Computed values

CmPd3 (space group Pm-3m, No. 221)
functional: HSE06
highest spin moment of any atom: 6.828 Bohr magnetons

CrIr5Mo2 (space group Amm2, No. 38), neutral carbon at an interstitial site, 32-atom cell
functional: HSEsol
electronic DOS in a window of about ±0.4 eV centered on the Fermi energy: 0.470 states/eV per atom

molybdenum diphosphide (100) surface (space group Cmc2_1, No. 36), 7.8 Å film
functional: MS-PBEl
remark: doubtful: it includes the strain energy of another functional's geometry
surface energy per unit area: 2.36 J/m²

RhPoAt (space group C2/m), sheet, 1 layer
functional: r²SCAN+D3(BJ)
mean nearest-neighbor separation: 2.735 angstrom
separation of the outermost nuclei along the surface normal: 3.259 angstrom
cell parameter a: 3.979 angstrom
b-axis length: 7.097 angstrom

chalcopyrite magnesium silicon phosphide, molybdenum substitutional on magnesium, 10% Mo
functional: PBEsol+DMFT
largest persistent d-electron local moment in the paramagnet: 0.122 Bohr magnetons
max. instantaneous d moment: 1.537 Bohr magnetons

La3AuS6 (space group P-1), (110) surface, 10.7 Å film
functional: r2SCAN
remark: doubtful: the cells may differ in a second way, such as a distortion that only some of them made, so their differences needn't come from the stated change
electron affinity: 4.55 eV

B2 RuV, strontium substitutional on vanadium, 1 in 16
functional: HSE06
electronic DOS in a window of about ±0.4 eV centered on the Fermi energy: 0.873 states/eV per atom

Ni4Si2Zr3 (10-10) surface (space group P-62m, No. 189), 10.9 Å film
functional: HSE06
vacuum work function: 3.80 eV